Q: What does r²SCAN+U give for TcCrLiO₄ [Pc]?
A: The computed direct band gap is 1.67 eV.

Q: What does r²SCAN+rVV10 give for LiFeSe2 [Pc]?
A: The mass per unit volume is 4.03 g/cm^3 and the cohesive energy Ec is 3.64 eV per atom.

Q: What does HSE06 hybrid DFT give for InLu₃O₆ [C2/m]?
A: The computed bandgap energy is 4.52 eV.

Q: What does r2SCAN meta-GGA give for Rh₂Mn₂B [P4/mmm]?
A: The formation energy per atom is -0.32 eV per atom.

Q: What does the free ion's multiplets give for rock-salt EuO?
A: The effective magnetic moment of the free f ion at 300 K is 7.9 μB.

Task: estimate the G₀W₀@r²SCAN (with r²SCAN's spin-orbit coupling added) result for HgAgTlTeSe [Cmc2₁].
Answer: computed direct QP gap (G₀W₀+SOC) 1.67 eV and computed difference between the direct and fundamental band gaps (G0W0+SOC) 0.24 eV

Task: estimate the r²SCAN+rVV10 result for LaCsS₂ [P6₃/mmc].
Answer: mean atomic volume 32.5 Å^3/atom

Task: estimate the r²SCAN+D4 result for PtYCl₇ [R3].
Answer: energy of exfoliation 8.2 meV/Å^2